rev-vdW-DF2 predicts that the band of the antisymmetric Mo-Cl stretch of Cl bonded to Mo (the lower in wavenumber of 2 such; one mode per cell) at the reacting site before the step O-MoCl4* + AlEt3 → O-MoEtCl3* + AlEt2Cl (earlier: MoCl5 binds at O-H and loses Cl as HCl) on (101) surface of α-cristobalite SiO2 with 4.9 Q³ silanols/nm² (slab model with a cell area of 1.6 nm²) (remark: not checked against measurements; less sure, as it couples to atoms that were held) has an infrared intensity (per cell, field normal to the surface) of 5.8 km/mol. hybrid DFT (HSE06) predicts that a Si dangling bond (backed by two Si and one O) with added H near the interface of SiO2 on Si(001) under 1.5% biaxial tension (d_int = 0.8 Å (in Si, from interface #2)) (remark: one site in one model; shallow levels aren't counted; a lower structure may be missing) has a stable charge across the gap of Si of 0.00 e. HSE06 on r2SCAN geometries predicts that an O atom (bonded to 1 In and 2 Ga; 3.46 Å from the defect) at interstitial H (charge +1; as a hydroxyl; nearest metals Zn at 2.3 Å, Zn at 2.5 Å, Ga at 2.7 Å, Ga at 3.0 Å and In at 3.0 Å) in a-InGaZnO4 (cooling rate 270 K/ps) (remark: such values missed their lab check; a learned potential made the glass) has a quadrupole coupling C_Q of ¹⁷O of 5.17 MHz. hybrid DFT (HSE06) predicts that interstitial oxygen close to the interface of m-HfO2(001) with amorphous SiO2 (5.2 Å into amorphous SiO2 from interface 2, bonded to 1 O + 2 Si at charge +1 and to 2 Si at charge -2) (remark: one site in one model; the defect moves or rebonds away from this site) has a net spin moment (charge state -2) of 0.00 μB, a length of the O atom's shortest bond, to Si (charge state -2) of 1.594 Å and an intrinsic atomic orbital (IAO) charge of the O atom (charge state -2) of -0.91 e. hybrid DFT (HSE06) gives substitutional Sc on the Hf site in freestanding 1T-HfS2 monolayer a most stable charge with Fermi level in mid gap of -1 e, a highest stable charge of 1 e and a lowest stable charge of -1 e. CCSD(T)//ωB97X-D3(BJ) predicts that the gas-phase dissociative ionization e⁻ + Ti(NMe2)(OH)2 → Ti(OH)2 + NMe2⁺ (rearranged) + 2 e⁻ (remark: not checked against measurements) has a thermochemical threshold energy at 0 K of 9.48 eV. r2SCAN+rVV10 predicts that the reaction Sr-O + HF → Sr-F + H-O of one molecule with one Sr-O bond in SrTiO3 in the amorphous state (at one 2.54 Å bond picked for a low product, with the attacked Sr bonded to 7 O, and the leaving O to 1 Ti and 3 Sr at angles of 100°, 104° and 146° to the bond, before the molecule comes) (remark: a learned potential made the glass) has a Bader charge of the attacked Sr of 1.62 e and a Bader charge of the leaving O of -1.28 e. RPBE//r2SCAN+rVV10 gives the removal of one surface atom as RhI3(g) on Rh(111) slab, initially bare, with I surface coverage of 12.1 atoms per square nanometre (in-plane supercell area: 0.75 nm2) (remark: not checked against measurements; a rebuilt layer, which a real surface needn't reach; an upper bound; r2SCAN+rVV10's magnetism here may be an artefact) a removal energy (at the easiest site found, with any ligands taken from the surface) of 0.92 eV. r2SCAN molecular dynamics gives the recoil ejection of N from the surface of free monolayer of h-BN (kick 25° from the outward normal at a random open azimuth to the N atom, which has 3 N-B bonds to the surface and is outermost, 4.06 nm² cell at 0 K, one trajectory after a recoil of 20.71 eV) a gain in potential energy (at 3.8 fs) of 2.57 eV, a gain in potential energy (at 7.41 fs) of 6.39 eV, a gain in potential energy (at 10.92 fs) of 9.30 eV, a gain in potential energy (at 16.1 fs) of 11.62 eV, a gain in potential energy (at 22.26 fs) of 14.01 eV and a gain in potential energy (at 29.6 fs) of 15.56 eV. DFT (r2SCAN) gives polar orthorhombic ZrO2 (space group Pca2_1) with 3.12% of the cations replaced by V and 1.56% of the anions replaced by N (no applied stress, Zr31VO63N quasirandom supercell (one configuration), homogeneous reversal via polar-spacer layer interchange) (remark: the same calculation in r2SCAN+rVV10 missed its lab check; real films switch at far lower fields) an intrinsic coercive field from the path's steepest slope (forward) of 9.3 MV/cm and an intrinsic coercive field from the path's steepest slope (backward) of 7.3 MV/cm. hybrid DFT (HSE06) predicts that an O vacancy close to the interface between Al2O3 and the cation-terminated (001) surface of In0.5Ga0.5As (depth 0.1 Å in In0.5Ga0.5As from interface 1, upper cation-terminated In0.5Ga0.5As(001)/Al2O3 interface) (remark: one site in one model; one charge is only metastable; this method missed its lab check) has a transition level above valence band of In0.5Ga0.5As (+2/+1) of -0.18 eV, a transition level above valence band of In0.5Ga0.5As (+2/0) of -0.26 eV, a transition level above valence band of In0.5Ga0.5As (+1/0) of -0.33 eV, a transition level above valence band of In0.5Ga0.5As (0/-1) of 2.84 eV, a transition level above valence band of In0.5Ga0.5As (0/-2) of 2.01 eV and a transition level above valence band of In0.5Ga0.5As (-1/-2) of 1.18 eV. ωB97X-D3(BJ) gives an intermediate of the gas-phase protolysis Sc(Me-amd)Cp2 + HCl → ScCp2Cl + HMe-amd (singlet, whose only reacting bonds are the old Sc-N and the new H-N; HMe-amd: N,N'-dimethylacetamidine, Me-amd: N,N'-dimethylacetamidinate) a H-N distance (bond that the reaction forms) of 1.10 Å and a H-N Mayer bond order (bond that the reaction forms) of 0.67. r2SCAN+rVV10 gives the band of the Mo-O stretch of O bonded to C and three Mo (mixed with the skeletal bend at Mo bonded to 10 Mo and O; the lower in wavenumber of 2 such; one mode per cell) at the reacting site before the step OMe* → H2C=O* + H* (earlier: OMe is adsorbed alone) on bare molybdenum (110) substrate (slab model with a cell area of 1.1 nm²) (remark: not checked against measurements) an infrared intensity (per cell, field normal to the surface) of 0.1 km/mol. r2SCAN+rVV10 on rev-vdW-DF2 geometries gives an ordered monolayer of the carboxylic acid C12H24O2 (R-COOH → RCOO* + H*, R = undecyl, H* on a surface anion) on adsorbate-free wurtzite-structure ZnO(10-10) (remark: not checked against measurements; a small difference, which magnifies errors) a reaction energy per added molecule (on going from 2.98 to 3.98 per nm², negative if favourable) of -2.3 eV and a reaction energy per added molecule (on going from 3.98 to 4.47 per nm², negative if favourable) of -1.8 eV. DD-PBE0 on HSE06 geometries predicts that Ir in an interstitial position in 4H-silicon carbide (4H polytype, charge +2, spin 1/2, about Cs symmetry, nucleus: Si with 4 C at 1.77 to 2.05 Å and 1 Ir at 2.20 Å, 2.2 Å from the atom with the most spin, mean of 2 alike) (remark: this charge is never the stable one; sensitive to the k-mesh; the isotropic part lacks core polarization) has an isotropic ²⁹Si hyperfine coupling a of -1.01 MHz and an axial ²⁹Si hyperfine coupling b (A∥ = a + 2b) of -7.02 MHz. DFT (r2SCAN) predicts that an In atom (bonded to 6 O; 3.33 Å from the defect) at an O vacancy holding one H (charge -1; as H on metal; the missing O was bonded to 2 In and 2 Ga; nearest metals Ga at 1.6 Å, Ga at 1.7 Å, In at 2.5 Å, In at 2.9 Å and In at 3.5 Å) in non-crystalline In–Ga–Zn oxide with [In]:[Ga]:[Zn] = 3:2:1 (remark: such values missed their lab check, which had only other elements; a learned potential made the glass; metals trap two of the electrons, and in HSE06 such forms are almost never as stable as charge +1; includes a lasting rearrangement of the glass) has a quadrupole coupling C_Q of ¹¹⁵In of 167 MHz and a field-gradient asymmetry η of 0.60. DFT (r2SCAN) predicts that a complex of Mg at the Zr position and Sc at the Zr position in baddeleyite (zirconia) (charge -1, atom: Mg with 7 O at 2.04 to 2.32 Å, part of the defect) has a Bader charge of Mg (ground state) of 1.71 e. PW6B95-D3(BJ)//ωB97X-D3(BJ) gives the pre-reactive complex for the protonolysis reaction NiClF + HF → NiF2 + HCl in the gas phase (triplet electronic state) (remark: not checked against measurements) an enthalpy at 298 K relative to the separated reactants of -52.5 kJ/mol. HISS gives a complex of N at the O position and an O-site vacancy in monoclinic hafnium oxide [P21/c] (O sites with 3 Hf ligands, mean bond length 2.08 Å, and 3 Hf ligands, mean bond length 2.08 Å, net spin moment 1 μB when the charge is +2 and 0 μB when it is +1, metastable geometry at charge +1) (remark: one charge is never the lowest (negative U); such values missed their lab check) a vertical emission energy if radiative (electron capture at charge +2) of 2.74 eV and a vertical photoionization energy (electron release from charge +1) of 5.35 eV. B3LYP-D4/C-PCM with no outer waters predicts that [Zn(C3H4N2)2(OH)(H2O)2]⁺ in aqueous solution (trigonal bipyramidal, singlet, ligand bound by 2 ring N, protonated at ring N ×2; ligand, in any protonation state: pyrazole) has a highest harmonic wavenumber of 3839 cm-1. DFT (r2SCAN) predicts that an O atom (bonded to 3 In and 1 Ga; 3.40 Å from the defect) at interstitial H (charge +1; as a hydroxyl; nearest metals In at 2.7 Å, In at 2.7 Å, In at 2.8 Å, Ga at 3.1 Å and In at 3.5 Å) in amorphous In-Ga oxide (In:Ga = 3:1) (remark: not checked against measurements; a learned potential made the glass; without the cell's charged background, about 0.2 eV higher per unit of positive charge; with the core hole its sign may differ) has an initial-state O 1s binding-energy shift (relative to its element's mean in the defect-free film) of 0.11 eV and an initial-state O 1s binding-energy shift (relative to the same atom without the defect) of 0.06 eV. binary-encounter-Bethe (BEB) theory on G0W0 levels//ωB97X-D3(BJ) predicts that gaseous TiF4(NH3) (name: amminetetrafluorotitanium) (remark: not checked against measurements) has an electron-impact ionization rate coefficient (Maxwellian electrons, kT = 2 eV) of 4.1e-17 m³/s, an electron-impact ionization rate coefficient (Maxwellian electrons, kT = 3 eV) of 6.4e-16 m³/s, an electron-impact ionization rate coefficient (Maxwellian electrons, kT = 5 eV) of 6.8e-15 m³/s and an electron-impact ionization rate coefficient (Maxwellian electrons, kT = 10 eV) of 5e-14 m³/s. BEEF-vdW on rev-vdW-DF2 geometries predicts that an ordered monolayer of the carboxylic acid C9H18O2 (R-COOH → RCOO* + ½ H2, R = octyl) on adsorbate-free θ-phase TaN(0001) with Ta as the top layer (coverage 3.84 molecules nm⁻², 2 per surface cell) (remark: this kind of calculation missed its lab check; such changes were mostly too negative; a carboxylate has bent over, and binds through its carbon too) has a change in work function on coating of -2.26 eV. ωB97M-V//ωB97X-D3(BJ) gives gaseous AsCl2(NiPr2) (name: dichloro(diisopropylamino)arsine) a N 2p share of the orbital emptied by vertical ionization of 67 %, a C 2p share of the orbital emptied by vertical ionization of 15 %, a Cl 3p share of the orbital emptied by vertical ionization of 9 % and a root-mean-square radius of the orbital emptied by vertical ionization of 1.8 Å. RPBE//rev-vdW-DF2 gives the reaction chd* → cyclo[CH2CHCHCHCHCH]* + H* on Ru(0001) precovered with 1.3 hfac per nm² (1.59 nm² cell, chd: 1,3-cyclohexadiene, hfac: hexafluoroacetylacetonate) (remark: the clean surface's cell may differ in width) an energy of the transition state less that on the clean surface, both relative to the gas of -0.09 eV. RPBE predicts that Pd diffusion along the Σ11 symmetric tilt grain boundary of fcc Cu with boundary plane (113) and tilt axis [1-10] (remark: the same calculation in r2SCAN missed its lab check) has an energy of the substitutional Pd above the most stable state of Pd there of 0.00 eV and an energy of the pair of substitutional Pd and a vacancy on Cu sites above the most stable state of Pd there of 0.81 eV. PBE0-D3(BJ) gives the gas-phase reaction [RhCl(PF3)2]2 → 2 RhCl(PF3)2 (remark: not checked against measurements) a dissociation enthalpy at 298 K of 241.5 kJ/mol and a reaction entropy at 298 K and 1 bar of 222 J/(mol K). r2SCAN-D4/SMD//B3LYP-D4 gives the aqueous cleavage of the Si-O bond of Si(OH)2-O in the ring Si(OH)2O(SiH2O)3 (a cluster model of SiO2) by two HF (3 extra explicit H2O, [preassociated etchant] = 1 M, associative mechanism) (remark: this method missed its lab check; in ωB97M-V/SMD it lies below a neighboring minimum, so is no barrier from that side) a Gibbs energy of the second transition state relative to the separated reactants (H transfer, 25 °C) of 22.5 kJ/mol. ωB97M-V/SMD//B3LYP-D4 predicts that the first TS of aqueous HO2⁻-mediated Si-Si bond oxidation in the silicon model cluster Si(OH)3-SiH2SiH3 (3 further explicit waters, etchant at 1 mol/L, multistep oxidation; at this point: Si-O forms) has a Si-Si Wiberg bond order (bond to the leaving group) of 0.87, an intrinsic atomic orbital charge on the central Si of 1.53 e, an intrinsic atomic orbital charge on the leaving Si of 0.11 e and a Si-O Wiberg bond order (forming bond) of 0.20. rev-vdW-DF2 predicts that SiH2I2(a) → SiHI2(a) + H(a) on Si-terminated Mo3Si(110) predosed to a coverage of 7.4 Br atoms/nm² (periodic surface cell of 1.35 square nanometres) (remark: this method missed its lab check on clean surfaces' barriers; the layer rearranges into a higher form than its reference, and a lower one may exist; only an estimate, as no saddle converged) has an activation barrier from the adsorbed reactant of 0.87 eV. HSE06-D3(BJ)//r2SCAN+rVV10 gives the ligand transfer F* + B(CH3)3 → CH3* + BF(CH3)2, which hands CH3 to a top Al atom (originally bonded to 3 O and 3 F) on fluorinated α-Al2O3(0001) with 15.3 F/nm² (in-plane supercell area: 1.37 nm2) (remark: r2SCAN+rVV10 missed its lab check on barriers; a surface atom is also pulled from its site; the product has a lower form) an overall barrier (largest rise from any state to a later one, desorption included) of 2.95 eV. hybrid DFT (HSE06) gives fluorine interstitial close to the amorphous HfO2/amorphous InGaZn4O7 interface (4.6 Å into the amorphous HfO2 from interface 1, bonded to 2 Hf at charge +1, bonded to 3 Hf at charge -1, Fermi level at the VBM of amorphous InGaZn4O7, against F2 molecules) (remark: one site in one model; includes a wider rearrangement of the stack; its depth differs with its charge; not checked against measurements) a formation energy (charge +1) of -3.00 eV.